Calculations on a freestanding sheet of InGaSeTe (space group P3m1) (2 layers thick) with PBE+D3(BJ) (remark: doubtful) yield an electron affinity (EA) of 4.24 eV.
Calculations on the (11-20) surface plane of Hg3SSeTe (space group P3m1) (film thickness 8.9 Å) with PBE+D3(BJ) yield an electron affinity (EA) of 4.61 eV.
Calculations on a freestanding sheet of Bi$_2$InSbTe$_6$ with DFT-PBEsol (remark: doubtful) yield an electron affinity (EA) of 4.95 eV.
Calculations on the (11$\bar{2}$0) face of MgGeN$_2$ (space group P3m1) (film 9.6 angstroms in thickness) with HSE06@PBE yield an electron affinity (EA) of 3.66 eV.
With DFT-PBEsol, we obtain for the (11$\bar{2}$0) face of Zn$_2$STe (space group P3m1) (film 8.1 angstroms in thickness) an electron affinity (EA) of 3.51 eV.
With PBE+D3(BJ), we obtain for a freestanding sheet of Sb$_2$SeTe$_2$ (space group R3m) (2 layers thick) (remark: doubtful) an electron affinity (EA) of 4.88 eV.
With AM05, we obtain for the (11$\bar{2}$0) face of Si-XII (H-terminated 7.1 Å slab) an electron affinity (EA) of 3.40 eV.
Calculations on the (110) face of Cs$_3$BrI$_2$ (space group P4/mmm) (film 9.4 angstroms in thickness) with RPBE yield an electron affinity (EA) of 1.25 eV.
With RPBE, we obtain for the (100) surface of LiBGeO4 (space group I-4) (9.1 Å film) an electron affinity (EA) of 3.60 eV.
Calculations on the (100) face of In$_3$PAsSb (space group Imm2) (film 4.4 angstroms in thickness) with DFT-PBEsol yield an electron affinity (EA) of 3.79 eV.
With DFT-PBE, we obtain for the (100) face of MgZnO$_2$ (space group Pmn2$_1$) (film 8.2 angstroms in thickness) an electron affinity (EA) of 3.61 eV.
Calculations on a freestanding sheet of BiSbTe$_3$ (space group C2/m) (thickness 1 layer) with HSE03 yield an electron affinity (EA) of 4.22 eV.
Calculations on the (100) face of Zn$_5$S$_4$Te (space group I$\bar{4}$m2) (film 4.0 angstroms in thickness) with DFT-PBE yield an electron affinity (EA) of 3.34 eV.
With PBE+D3, we obtain for the (100) face of theta-Al$_2$O$_3$ (space group C2/m) (film 11.6 angstroms in thickness) an electron affinity (EA) of 2.50 eV. In the lab, Al2O3 (phase not stated) shows an electron affinity of 1.92 eV.
With DFT (LDA), we obtain for a sheet of 1T-HfS2 (space group P-3m1) (1 layer) an electron affinity (EA) of 5.58 eV.
With DFT-PBEsol, we obtain for the (11$\bar{2}$0) face of In$_2$PSb (space group P3m1) (film 6.6 angstroms in thickness) an electron affinity (EA) of 4.40 eV.